First-principles data

RPBE on rescaled r2SCAN geometries gives the W_Mo + O_i defect complex in molybdenum in Im-3m, cubic (108-site supercell, 3.79 Å apart, sharing 1 host neighbour, O beside 4 Mo) (remark: not checked against measurements) an E_b (positive if bound) of -0.003 eV.

RPBE on rescaled r2SCAN geometries gives the H_i-S_Al defect pair (S off-center) in aluminium in Fm-3m, cubic (108-site supercell, 4.40 Å apart, sharing 1 host neighbour, H beside 4 Al, S beside 4 Al) (remark: not checked against measurements; may include binding to the vacancy beside S) an E_b (positive if bound) of 0.012 eV.

rev-vdW-DF2 on r2SCAN+rVV10 geometries gives one S atom on free-standing monolayer h-BN with a tetravacancy centred on a missing N (the N and its three neighbours) whose 6 edge atoms are O (remark: barely checked against measurements) a binding energy E_b at the lowest-energy site (with respect to the isolated atom, positive for binding) of 0.24 eV and a deepest-site energy with respect to the adsorbed atom on the undefected layer of 0.73 eV.

PBEsol on rescaled r2SCAN geometries gives the Mo_Ru + N_i defect complex in elemental ruthenium in P63/mmc, hexagonal (96-site supercell, 4.28 Å apart, sharing 1 host neighbour, N beside 6 Ru) (remark: not checked against measurements; may not be converged with the k-mesh) an E_b (positive if bound) of 0.005 eV.

RPBE on rescaled r2SCAN geometries predicts that the As–O complex, with As substituting for Si and O sitting off-center in the Ni vacancy, in nickel monosilicide in Pnma, orthorhombic (MnP type structure, 96-site supercell, 2.89 Å apart, on lattice sites 2.39 Å apart, sharing no host neighbours, O beside 3 Si) (remark: not checked against measurements; may include binding to the vacancy beside O) has an E_b (positive if bound) of 0.281 eV.

RPBE on rescaled r2SCAN geometries gives the Rh_Cu + H_i defect complex in copper in Fm-3m, cubic (108-site supercell, 3.18 Å apart, sharing 3 host neighbours, H beside 6 Cu) (remark: not checked against measurements) an E_b (positive if bound) of -0.031 eV.

HSE06+rVV10 on r2SCAN+rVV10 geometries predicts that single Pb atom on free-standing ML 1H-WSe2 with a pair of nearest-neighbour vacant Se columns (remark: the same calculation in r2SCAN+rVV10 missed its lab check) has an E_ads at the most favorable site, referenced to the isolated atom, positive for binding of 3.81 eV, a ΔE_TS for atom permeation, referenced to the gas-phase atom of -1.94 eV, an energy of the most strongly bound site measured from the adatom state on the pristine sheet of -2.86 eV and a ΔE_TS for passing through the sheet (ref. adatom on pristine sheet) of -1.00 eV.

rev-vdW-DF2 on r2SCAN+rVV10 geometries predicts that one Y atom on free-standing monolayer InSe with one Se vacancy in the upper face (remark: the same calculation in r2SCAN+rVV10 missed its lab check; a lower state that displaces an atom of the sheet isn't counted) has an E_ads at the most favorable site, referenced to the isolated atom, positive for binding of 3.92 eV and an energy of the most strongly bound site measured from the adatom state on the pristine sheet of -0.38 eV.

r2SCAN+rVV10 gives one F atom on free-standing graphene with one N_4V_2 centre (a divacancy whose 4 rim atoms are N) (remark: barely checked against measurements) a binding energy E_b at the lowest-energy site (with respect to the isolated atom, positive for binding) of 1.71 eV, an energy relative to ½ F2, at its deepest site of -0.87 eV and a deepest-site energy with respect to the adsorbed atom on the undefected layer of -0.20 eV.

RPBE on r2SCAN+rVV10 geometries gives single Zr atom on free-standing ML 1H-MoSe2 with a pair of nearest-neighbour vacant Se columns (remark: the same calculation in r2SCAN+rVV10 missed its lab check; at its deepest site the atom has taken the place of one Mo, which it pushed off) an E_ads at the most favorable site, referenced to the isolated atom, positive for binding of 5.99 eV and an energy of the most strongly bound site measured from the adatom state on the pristine sheet of -4.10 eV.

HSE06+rVV10 on r2SCAN+rVV10 geometries predicts that one Cd atom on a free-standing trigonal-prismatic (1H) MoTe2 monolayer missing one Te atom from its upper face (remark: the same calculation in r2SCAN+rVV10 missed its lab check) has an E_ads at the most favorable site, referenced to the isolated atom, positive for binding of 1.91 eV, a ΔE_TS for atom permeation, referenced to the gas-phase atom of 1.42 eV, an energy of the most strongly bound site measured from the adatom state on the pristine sheet of -1.63 eV and a ΔE_TS for passing through the sheet (ref. adatom on pristine sheet) of 1.70 eV.

r2SCAN+rVV10 gives one S atom on suspended graphene with a hexavacancy whose 6 rim carbons are each passivated by one H (remark: barely checked against measurements; a lower state that displaces an atom of the sheet isn't counted) a binding energy E_b at the lowest-energy site (with respect to the isolated atom, positive for binding) of 1.47 eV and a deepest-site energy with respect to the adsorbed atom on the undefected layer of -0.90 eV.

HSE06-D3(BJ) on r2SCAN+rVV10 geometries gives one B atom on free-standing monolayer 1H-WSe2 lacking two Se atoms, one from each face and as near each other as possible (remark: barely checked against measurements) a binding energy E_b at the lowest-energy site (with respect to the isolated atom, positive for binding) of 6.01 eV and a deepest-site energy with respect to the adsorbed atom on the undefected layer of -3.94 eV.

r²SCAN predicts that the Mn-N pair (Mn on Co's site and interstitial N) in Co in Fm-3m (108-site supercell) (remark: not checked against measurements; r2SCAN overstates cobalt's moment; the functionals find different magnetic states) has a binding energy of the lowest-energy configuration found (positive = attractive) of 0.325 eV.

r2SCAN+rVV10 gives one N atom on defective freestanding ML 1H-WS2 (single S vacancy in the top plane) (remark: barely checked against measurements) a binding energy E_b at the lowest-energy site (with respect to the isolated atom, positive for binding) of 6.17 eV, an energy relative to ½ N2, at its deepest site of -1.39 eV and a deepest-site energy with respect to the adsorbed atom on the undefected layer of -5.26 eV.

PBEsol on rescaled r2SCAN geometries predicts that the Mn–O complex, with Mn substituting for Al and O sitting off-center in the Ni vacancy, in nickel monoaluminide in Pm-3m, cubic (CsCl type structure, 108-site supercell, 2.11 Å apart, on lattice sites 2.48 Å apart, sharing 3 host neighbours, O beside 3 Al and 1 Ni) (remark: not checked against measurements; may include binding to the vacancy beside O) has an E_b (positive if bound) of 0.085 eV.

rev-vdW-DF2 on r2SCAN+rVV10 geometries predicts that one Br atom on suspended graphene with a hexavacancy whose 6 rim carbons are each passivated by one H (remark: barely checked against measurements) has a binding energy E_b at the lowest-energy site (with respect to the isolated atom, positive for binding) of 1.39 eV, an energy relative to ½ Br2, at its deepest site of -0.15 eV and a deepest-site energy with respect to the adsorbed atom on the undefected layer of -0.53 eV.

HSE06+rVV10 on r2SCAN+rVV10 geometries predicts that one Al atom on free-standing pristine monolayer 1H-MoTe2 (remark: the same calculation in r2SCAN+rVV10 missed its lab check; at its deepest site the atom has taken the place of one Mo, which it pushed off) has an E_ads at the most favorable site, referenced to the isolated atom, positive for binding of 2.56 eV.

r2SCAN+rVV10 gives one Cs atom on a free-standing octahedral (1T) TiS2 monolayer missing one S atom from its upper face (remark: this method missed its lab check) an E_ads at the most favorable site, referenced to the isolated atom, positive for binding of 3.70 eV, a ΔE_TS for atom permeation, referenced to the gas-phase atom of 2.80 eV, a ΔE at the most stable site vs. bulk Cs of -2.92 eV, a saddle-point energy for Cs permeation through the sheet, relative to bulk Cs of 3.58 eV, an energy of the most strongly bound site measured from the adatom state on the pristine sheet of -0.05 eV and a ΔE_TS for passing through the sheet (ref. adatom on pristine sheet) of 6.45 eV.

rev-vdW-DF2 on r2SCAN+rVV10 geometries predicts that Hf adatom on a free-standing 1T-HfS2 monolayer with a nearest-neighbour S divacancy across the layer, one vacancy in the top and one in the bottom face (remark: the same calculation in r2SCAN+rVV10 missed its lab check; a site away from the opening is lower) has an E_ads at the most favorable site, referenced to the isolated atom, positive for binding of 5.53 eV and an energy of the most strongly bound site measured from the adatom state on the pristine sheet of -0.61 eV.